DFT results

Within r2SCAN, the recoil ejection of Si(NH2) from the surface of amorphous Si$_2$N$_2$O with 1.7 NH$_2$, 3.4 OH and 3.4 NH per nm² (collective outward surface-normal kick of Si(NH$_2$), 2 Si-O and 1 Si-N substrate bonds, Si 2.33 Å below the highest atom, 1.18 nm² cell, 0 K) (remark: a learned potential made the glass) is found to have an average Bader charge on the bonded N neighbours prior to recoil of -2.30 e and an average Bader charge on the bonded O neighbours prior to recoil of -1.63 e.